DFT results

AuAg2Ge2Si3P6 (I-42m), temperature: 900, bands: hse06, doping: 19 by Boltzmann transport at a constant relaxation time (r²SCAN's bands fitted to HSE06's, with spin-orbit coupling) → thermoelectric power from the band structure alone for 10¹⁹ holes/cm³ at 900 K 458 μV K⁻¹, conductivity mass of holes (p = 10¹⁹ cm⁻³, T = 900 K) 0.70 m0, Nv*K* (p-type, 10¹⁹ cm⁻³, 900 K) 3.9, maximum p-type power factor at 900 K (τ = 10 fs) 52.7 μW/(cm K²), maximum p-type power factor along the best axis at 900 K (τ = 10 fs) 56.2 μW/(cm K²), best-to-worst-axis S²σ ratio at 900 K, at the hole concentration that maximizes the best-axis S²σ 1.2